Simulation summary

crystal	space group	theory	result
Au6ZrMg5	Immm	r²SCAN	N(EF) with SOC 0.35 per eV per atom
UIn2NaBr8	P2/m	r2SCAN+rVV10	N(EF) with SOC 0.56 per eV per atom
IrRh3Ca2Ge4	P-4m2	r²SCAN	N(EF) with SOC 0.27 per eV per atom
HgBeZr	Cmcm	r²SCAN	N(EF) with SOC 0.38 per eV per atom
Sr2Pt3Zn4Ga	P-4m2	r²SCAN	N(EF) with SOC 0.42 per eV per atom
fluorite AmO2	-	r²SCAN	N(EF) with SOC 0.87 per eV per atom
IrMgCa4	C2/c	r²SCAN	N(EF) with SOC 0.61 per eV per atom; spin-orbit-corrected cohesive energy E_coh 2.95 eV per atom
SnPtPdY	F-43m	r²SCAN	N(EF) with SOC 0.44 per eV per atom
BiSn3Ag4Ba2	P-4m2	r²SCAN	N(EF) with SOC 0.46 per eV per atom
Au11CuSr	C2/m	r²SCAN	N(EF) with SOC 0.26 per eV per atom
PtPd3Si4	Pm	r²SCAN	N(EF) with SOC 0.25 per eV per atom
Sn3CuY2	Fmmm	r²SCAN	N(EF) with SOC 0.32 per eV per atom
Sn2Cu2Sr	C2/m	r²SCAN	N(EF) with SOC 0.37 per eV per atom
HgCu2I5	P1	r2SCAN+rVV10	N(EF) with SOC 0.49 per eV per atom
Pt5Ru4V4	I4/m	r²SCAN	N(EF) with SOC 0.78 per eV per atom; spin-orbit-corrected cohesive energy E_coh 5.63 eV per atom
WPd6Cu	P4/mmm	r²SCAN	N(EF) with SOC 0.44 per eV per atom